| Crystal | Space group | Case | Theory | Remark | Result |
|---|---|---|---|---|---|
| CaLa3Pd12 | P4/mmm | - | r2SCAN meta-GGA | - | DOS within ~0.4 eV of E_F 0.419 states/eV per atom |
| La6AsP2Te3 | P-1, no. 2 | P_{i}^0, 36-site supercell | SCAN+rVV10 | - | DOS within ~0.4 eV of E_F 0.395 states/eV per atom |
| VW3B8 | P6/mmm, no. 191 | - | DFT (PBEsol) | - | DOS within ~0.4 eV of E_F 0.479 states/eV per atom; isotropic shear modulus μ (Hill approximation) 168.2 GPa; Hill Young's modulus E_H 431.7 GPa; elastic stiffness c11 613.1 GPa; elastic stiffness c12 171.0 GPa; elastic stiffness c13 251.6 GPa |
| BaAg2BiAs | P4/nmm | Rb substituting for Ba, 1 in 8 | r²SCAN+rVV10 | - | DOS within ~0.4 eV of E_F 0.275 states/eV per atom |
| Zr2TiMoC4 | P-1 | - | r2SCAN meta-GGA | - | DOS within ~0.4 eV of E_F 0.324 states/eV per atom |
| Hf4AlGe7 | C2, no. 5 | - | SOGGA11 | - | DOS within ~0.4 eV of E_F 0.227 states/eV per atom |
| Rh2NiAl | P4/mmm, no. 123 | N_{i}^0, 32-site supercell | r²SCAN+rVV10 | - | DOS within ~0.4 eV of E_F 0.824 states/eV per atom |
| MnFe9CoPt | P4mm, no. 99 | v_{Fe}^0 (site 3 of 6), 24-site supercell | r2SCAN meta-GGA | - | DOS within ~0.4 eV of E_F 0.605 states/eV per atom; spin polarisation of the electronic states near the Fermi level -56.15 %; net magnetic moment of the simulation cell (spin only) 59.4 μ_B; max. atomic spin moment m_s 3.628 μ_B |
| Ni5Al | Cmmm, no. 65 | - | HSE06 hybrid DFT | - | DOS within ~0.4 eV of E_F 0.279 states/eV per atom; spin polarisation of the electronic states near the Fermi level -18.52 %; max. atomic spin moment m_s 0.799 μ_B |
| Ba2Pt3PdZn4 | P-4m2 | neutral Zn-on-Pt antisite (4-fold site), 30-atom cell | HSE06 hybrid DFT | - | DOS within ~0.4 eV of E_F 0.294 states/eV per atom |
| Ta4AlC3 MAX phase | - | Pd_{Ta} (6-fold site), with 3.12% palladium | HSE06 hybrid DFT | - | DOS within ~0.4 eV of E_F 0.253 states/eV per atom |
| Li2CaZrAs4 | P4mm, no. 99 | - | r2SCAN meta-GGA | - | DOS within ~0.4 eV of E_F 0.243 states/eV per atom |
| La2AuGe | P4/mmm, no. 123 | Au_{i}^0, 32-site supercell | DFT (PBEsol) | - | DOS within ~0.4 eV of E_F 0.805 states/eV per atom |
| barium silicide (BaSi2) | R-3m, no. 166 | As_{Si} (site 2 of 2), 1 out of 16 | r2SCAN meta-GGA | - | DOS within ~0.4 eV of E_F 0.265 states/eV per atom |
| Sr2Pd4Zn5 | Fmmm, no. 69 | - | r2SCAN meta-GGA | - | DOS within ~0.4 eV of E_F 0.341 states/eV per atom |
| Mg2LaAg | F-43m, no. 216 | Zn_{Mg} (next to 4 Ag and 4 Mg), 1 out of 16 | r2SCAN meta-GGA | - | DOS within ~0.4 eV of E_F 0.564 states/eV per atom |
| Ba3MnN3 | P63/m | - | DFT (PBEsol) | - | DOS within ~0.4 eV of E_F 0.503 states/eV per atom; spin polarisation of the electronic states near the Fermi level 45.61 %; max. atomic spin moment m_s 0.737 μ_B |
| SnGeTe3 | Ima2 | Bi substituting for Sn, 1 in 6 | optB86b-vdW | - | DOS within ~0.4 eV of E_F 0.383 states/eV per atom |
| Ca2Zn3GaGe4 | C222, no. 21 | Si_{Ge} (site 1 of 3), 1 out of 12 | SG4 | - | DOS within ~0.4 eV of E_F 0.238 states/eV per atom |
| Sc3CuO | Cmcm, no. 63 | v_{O}^0, 30-site supercell | r2SCAN meta-GGA | - | DOS within ~0.4 eV of E_F 0.829 states/eV per atom |
| Rh5AuIn4 | P4/mmm, no. 123 | - | DFT (PBEsol) | - | DOS within ~0.4 eV of E_F 0.558 states/eV per atom |
| spinel Mg2VO4 | - | Au_{V}, 1 out of 4 | DFT (PBEsol) | - | DOS within ~0.4 eV of E_F 0.363 states/eV per atom; max. atomic spin moment m_s 0.344 μ_B |
| CaCuO2 | P4/mmm | Cd substituting for Cu, 25% Cd | LDA+U | - | DOS within ~0.4 eV of E_F 0.139 states/eV per atom |
| MnFe2ZnN | P4/mmm, no. 123 | Fe_{Zn}^0, 30-site supercell | r2SCAN meta-GGA | - | DOS within ~0.4 eV of E_F 0.501 states/eV per atom; spin polarisation of the electronic states near the Fermi level -63.69 %; net magnetic moment of the simulation cell (spin only) 52.78 μ_B; max. atomic spin moment m_s 3.236 μ_B |
| CaY2SnN | P4/mmm, no. 123 | Y_{Ca}^0, 30-site supercell | r2SCAN meta-GGA | - | DOS within ~0.4 eV of E_F 0.442 states/eV per atom |
| Nb10Si7 | P-31m, no. 162 | As_{Si} (6-fold site), 1 out of 14 | r²SCAN+SOC | - | DOS within ~0.4 eV of E_F 0.474 states/eV per atom |
| Ti4NbGa3 | I4/mmm, no. 139 | - | DFT (PBEsol) | - | DOS within ~0.4 eV of E_F 0.589 states/eV per atom |
| MgScPt | P31m, no. 157 | Ag_{Mg}, 1 out of 9 | r2SCAN meta-GGA | - | DOS within ~0.4 eV of E_F 0.693 states/eV per atom |
| LaIr2SnGe | Cmme, no. 67 | Pt_{Ir} (5-fold site), 1 out of 12 | mBEEF | - | DOS within ~0.4 eV of E_F 0.512 states/eV per atom |
| Sc4SnBiN2 | P-6m2 | neutral Sn-on-Sc antisite (site 1 of 2), 32-atom cell | r²SCAN+SOC | - | DOS within ~0.4 eV of E_F 0.422 states/eV per atom |
| BaPtBiO6 | P312, no. 149 | H_{i}^0, 27-site supercell | r2SCAN meta-GGA | - | DOS within ~0.4 eV of E_F 0.556 states/eV per atom |
| Ag8Ge | C2/m, no. 12 | - | AM05 | doubtful | DOS within ~0.4 eV of E_F 0.257 states/eV per atom |